Computed values

We ran r2SCAN+rVV10 on the etch step (*Si)SiF3 + H2O2(g) → *Si(OH) + SiF3(OH)(g) (H2O2 breaking the last Si-Si back bond; once the site has reacted with 2 HF) on Si(111) with a full layer of H, one on each top Si atom (1.15 nm² surface cell) (remark: this method missed its lab check on barriers; a lower path may exist) and found that its barrier height measured from the adsorbed state is 0.71 eV, its E_TS − E_separated reactants is 0.41 eV, its transition-state energy relative to the adsorbed products is 6.07 eV and its E_a,overall (largest rise from any state to a later one, incl. desorption) is 0.71 eV.
We ran r2SCAN + transition-state theory on V_O defect in amorphous In-Ga-Zn oxide, In/Ga/Zn = 3/2/1 (sample #6, 174 atoms) (remark: a learned potential made the glass; not checked against measurements) and found that its E_a(D) of the defect (q = +2, 100–400 °C) is 1.23 eV and its log10 of the frequency factor D_0 for diffusion in cm²/s, charge +2, 100–400 °C is -0.3.
When MoO2Cl2 adsorbed on bare Cu(111) slab (0.88 nm² supercell) is calculated with RPBE//r2SCAN+rVV10 (remark: not checked against measurements), the molecular adsorption energy (negative if bound) is 0.48 eV.
When the reaction O-H* + Hf(OtBu)4 → O-Hf(OtBu)3* + tBuOH (Hf(OtBu)4 = tetrakis(tert-butoxo)hafnium) on amorphous Ta2O5 with 4.7 OH/nm² (supercell area 1.27 nm², p_gas = 10 Pa) is calculated with transition-state theory on r2SCAN+rVV10 (remark: not checked against measurements; one patch of a glass that a learned potential made; the slab has a lower form), the E_a,des of the gaseous product at 250 °C (Arrhenius) is 0.92 eV, the log10 of the frequency factor for desorption of the gaseous product in s⁻¹ at 250 °C is 19.1 and the lg(k_des/s⁻¹) for gaseous product desorption, T = 250 °C is 10.2.
We ran r2SCAN+rVV10 on the etch step (*O)SiF3 + HF(g) + H2O(g) → *OH + H2O(g) + SiF4(g) (HF breaking the last Si-O back bond, with H2O as the proton's relay; once the site has reacted with 2 HF) on α-cristobalite SiO2(101) slab terminated with F at an areal density of 4.9 nm⁻² (1.63 nm² surface cell) and found that its change in perpendicular dipole moment per cell from the starting surface to the end of the step (positive towards the vacuum, any evolved gas removed) is 0.20 e Å.
We ran scalar-relativistic r2SCAN on an isolated pair of neutral Fe and Cd atoms (lowest electronic state found) and found that its splitting between the two lowest-energy electron configurations found (R = 2.6 Å) is 0.07 eV.
We ran r2SCAN meta-GGA on cleavage fracture on (11-20) planes in TaN in P-6m2, #187 (WC-type, cleaved between atomic planes spaced 1.47 Å apart, both surfaces Ta/N-terminated) (remark: r2SCAN probably overstates the clean faces' magnetism) and found that its cleavage stress σ at an opening of 0.15 Å (unrelaxed) is 36.3 GPa, its cleavage stress σ at an opening of 0.3 Å (unrelaxed) is 57.1 GPa, its cleavage stress σ at an opening of 0.45 Å (unrelaxed) is 66.3 GPa, its cleavage stress σ at an opening of 0.55 Å (unrelaxed) is 67.7 GPa, its cleavage stress σ at an opening of 0.6 Å (unrelaxed) is 67.4 GPa and its cleavage stress σ at an opening of 0.8 Å (unrelaxed) is 61.4 GPa.
When an O atom (bonded to 2 In and 1 Zn; 3.10 Å from the defect) at an O vacancy holding one H (charge -1; as H on metal; the missing O was bonded to 1 Ga and 2 Zn; nearest metals Zn at 1.6 Å, Zn at 1.9 Å, Ga at 2.0 Å, Zn at 2.9 Å and Ga at 3.3 Å) in a-InGaZnO (In:Ga:Zn = 1:1:2) is calculated with r2SCAN meta-GGA (remark: such values missed their lab check; a learned potential made the glass; it may ionize in a larger cell; metals trap two of the electrons, and in HSE06 such forms are almost never as stable as charge +1), the C_Q(¹⁷O) is 3.22 MHz and the EFG asymmetry parameter η is 0.50.
When the aqueous conversion of [Cu(HO2)(H2O)4]⁺ (square pyramidal, doublet, ligand bound by 1 O, protonated at O) to [Cu(HO2)(H2O)5]⁺ (octahedral, doublet, ligand bound by 1 O, protonated at O) (balanced by liquid water; ligand, in any protonation state: peroxide) is calculated with ωB97M-V/SMD//B3LYP-D4 with no outer waters (remark: not checked against measurements), the ΔG° at 25 °C is 5.6 kJ mol⁻¹.
When an O atom (bonded to 3 In and 1 Zn; to 2 In and 2 Zn without the defect; 2.79 Å from the defect) at an O vacancy holding one H (charge -1; as H on metal; the missing O was bonded to 1 In, 2 Ga and 1 Zn; nearest metals Ga at 1.3 Å, In at 1.7 Å, Zn at 2.7 Å, Ga at 3.1 Å and Zn at 3.3 Å) in a-InGaZnO (In:Ga:Zn = 2:1:3) is calculated with r2SCAN meta-GGA (remark: such values missed their lab check; a learned potential made the glass; metals trap two of the electrons, and in HSE06 such forms are almost never as stable as charge +1), the C_Q(¹⁷O) is 2.58 MHz and the EFG asymmetry parameter η is 0.49.
We ran scalar-relativistic r2SCAN on the vanadium–osmium neutral-atom pair in isolation (pair potential normalized to the Coulomb repulsion of the bare nuclei, lowest electronic state obtained) (remark: not checked against measurements; r2SCAN's free V atom has a configuration that isn't the lowest in CCSD(T); lacks spin-orbit coupling, which matters here) and found that its screening function at r = 1 Å is 0.00500, its screening function at r = 1.1 Å is 0.00316, its screening function at r = 1.2 Å is 0.00192, its screening function at r = 1.3 Å is 0.00107, its screening function at r = 1.4 Å is 0.000514 and its screening function at r = 1.5 Å is 0.000153.
When the gas-phase dissociative electron attachment e⁻ + NbCl5 → NbCl4 + Cl⁻ is calculated with PBE0-D3(BJ)//ωB97X-D3(BJ) (remark: not checked against measurements), the thermodynamic threshold energy at 0 K is -0.63 eV.